{"compound": "N2 O3 Rb2 S3", "space_group": "Pm", "method": "DFT (PBEsol)", "density [g/cm³]": 2.614, "mean distance to the nearest neighbour [Å]": 1.746, "lattice constant a [Å]": 5.498, "lattice constant b [Å]": 6.046, "lattice constant c [Å]": 6.605, "β of the conventional cell [°]": 96.95}
{"compound": "CV2", "space_group": "P-3m1", "method": "GFN1-xTB (tight binding)", "remark": "without LO-TO splitting", "highest zone-center phonon frequency [cm⁻¹]": 424}